Simulation summary

compound, symmetry, functional, result
PrSiBO5, P31, r2SCAN, volume 11.3 Å³ per atom
Hf2MoZn, "P4/mmm, #123", r2SCAN, calculated band gap with spin-orbit coupling 0.00 eV
La2GaSi, Amm2, r2SCAN, energy of formation -0.78 eV per atom
Y5Mg5Fe4Al12Si6, P4/mmm, r2SCAN, states at the Fermi level 0.33 per eV per atom
Sr2Fe3Sb(PO4)6, "R3, #146", r2SCAN+U, hole mass (in the ab plane) 8.9 m_e; hole mass (along c) 6.7 m_e
BaRhIn2, "Cmcm, #63", r2SCAN, interband ε2 (3 eV) 10; interband ε2 (5 eV) 5.4
LaMg4Ir2, P42/mnm, r2SCAN, colour CIELAB (L*) 81; colour CIELAB (a*) 1; colour CIELAB (b*) 3; colour CIELAB (C*) 3
Mg8Pd2In, "C2/m, #12", r2SCAN, plasma frequency 5.28 eV; rms Fermi velocity 8.22 ×10⁵ m/s; resistivity times mean free path 15.6 ×10⁻¹⁶ Ω m²; lowest plasma frequency 4.89 eV; highest plasma frequency 5.81 eV; resistivity times mean free path along best axis 13.6 ×10⁻¹⁶ Ω m²
ZrVF6, "Fm-3m, #225", r2SCAN+U, "electrons per atom (filled shells, Zr 4d) 1.5; band centre from the valence band top (filled shells, Zr 4d) -7.45 eV; electrons per atom (filled shells, V 3d) 3.3; band centre from the valence band top (filled shells, V 3d) -0.75 eV; electrons per atom (filled shells, F 2p) 5.6; band centre from the valence band top (filled shells, F 2p) -6.49 eV"
V4Cr3Al, "P4/mmm, #123", r2SCAN, plasma frequency 3.50 eV; rms Fermi velocity 2.80 ×10⁵ m/s; resistivity times mean free path 11.9 ×10⁻¹⁶ Ω m²; lowest plasma frequency 3.41 eV; highest plasma frequency 3.67 eV; resistivity times mean free path along best axis 11.1 ×10⁻¹⁶ Ω m²
Fe4Pd4Pt, "I4/mmm, #139", r2SCAN, permittivity at 633 nm (ε1) -5.6; permittivity at 633 nm (ε2) 28
Pd5InSn, "P4/mmm, #123", r2SCAN, permittivity at 633 nm (ε1) -13; permittivity at 633 nm (ε2) 21
antifluorite K2Se, "Fm-3m, #225", GW (G0W0@r2SCAN), calculated least direct gap 4.18 eV; quasiparticle weight at valence top 0.77; quasiparticle weight at conduction bottom 0.83; calculated band gap with spin-orbit coupling 4.00 eV; calculated least direct gap with spin-orbit coupling 4.09 eV
KYZnCl6, "P-31c, #163", r2SCAN+rVV10, energy of formation -2.18 eV per atom
Ni5PdPt6, "Cmmm, #65", r2SCAN, site moments (Pd) 0.25 μB
FrZnCmSe3, "Cmcm, #63", r2SCAN+rVV10, nearest neighbours (Zn–Se) 2.43 Å; nearest neighbours (Cm–Se) 2.90 Å; nearest neighbours (Fr–Se) 3.68 Å
Ag4Au4In3, "Immm, #71", r2SCAN, states at the Fermi level 0.30 per eV per atom
AgAlSe2, "P3m1, #156", r2SCAN, hole mass (in the ab plane) 0.51 m_e; hole mass (along c) 1.2 m_e
ThMo6S8, "R-3, #148", r2SCAN, electron mass (in the ab plane) 1.8 m_e; electron mass (along c) 0.90 m_e
Fe3Pt4Cu2, C2/m, r2SCAN + spin-orbit coupling, magnetic anisotropy constant 0.41 MJ/m³; magnetic anisotropy energy 0.10 meV per magnetic atom; magnetic anisotropy field 1.0 T; magnetic hardness parameter 0.69; bound on the energy product 213 kJ/m³; spin magnetisation 1.03 T
Ba2Ir2GaSn3, "Cm, #8", r2SCAN, interband ε2 (3 eV) 9.9; interband ε2 (5 eV) 6.7
Fr2Mg2S3, "C2/m, #12", r2SCAN+rVV10, electron mass (at 11° from the normal to the bc plane) 0.26 m_e; electron mass (along b) 0.27 m_e; electron mass (at 11° from c) 0.32 m_e
Sr3Pd3Zn8, "Immm, #71", r2SCAN, energy of formation -0.41 eV per atom
AcOsAl4Si2, P4/mmm, r2SCAN, interband ε2 (3 eV) 19; interband ε2 (5 eV) 9.4
Tl4UTe5, I4/m, r2SCAN+rVV10, "electrons per atom (filled shells, Te 5s) 1.7; band centre from the Fermi level (filled shells, Te 5s) -10.80 eV; electrons per atom (filled shells, Te 5p) 4.2; band centre from the Fermi level (filled shells, Te 5p) -2.16 eV"
Sc2ZnGa5, "Pbam, #55", r2SCAN, interband ε2 (0.5 eV) 27; interband ε2 (0.75 eV) 15; interband ε2 (1 eV) 15; interband ε2 (1.25 eV) 22; interband ε2 (1.5 eV) 40; interband ε2 (2 eV) 44
BaAgAuZn, "R3m, #160", r2SCAN, unscreened plasma energy of free electrons 4.97 eV; least unscreened plasma energy over polarisations 3.13 eV; lowest plasmon 7.38 eV; plasmonic quality −ε1/ε2 at 633 nm 1.1; sunlight absorbed by an opaque piece 34 %; daylight through a 10 nm film 45 %
TlNiS, "P21/c, #14", r2SCAN+rVV10, interband ε2 (0.5 eV) 30; interband ε2 (0.75 eV) 26; interband ε2 (1 eV) 21; interband ε2 (1.25 eV) 18; interband ε2 (1.5 eV) 18; interband ε2 (2 eV) 15
Y2Ir5B4, Fmmm, r2SCAN, mean Bader charge (Y) 1.81 e; mean Bader charge (Ir) -0.77 e; mean Bader charge (B) 0.05 e
CuPSe3, C2/m, r2SCAN+rVV10, net moment 0.00 μB per atom
Ti2Ni3Cu3, "R32, #155", r2SCAN, shear modulus 57.0 GPa; Young's modulus 155 GPa; Poisson ratio 0.36; density 7.88 g/cm³; hydrostatic bulk modulus 179 GPa; universal anisotropy index 0.90
Nb2BAs, "P63/mmc, #194", r2SCAN, states at the Fermi level 0.29 per eV per atom